r2SCAN+rVV10 predicts that the reaction Si-O + NH3 → Si-NH2 + H-O of one molecule with one Si-O bond in FSG (SiOF) with 7 at.% F (modeled as Si36F8O68) (one typical bond, r = 1.62 Å, θ(Si–O–Si) = 141°, nearest neighbors of attacked Si: 4 O, of leaving O: 2 Si) (remark: not checked against measurements; the glass is a bond-switching model) has an energy of the molecule beside the bond before it reacts (relative to the free gas and the empty glass) of -0.47 eV.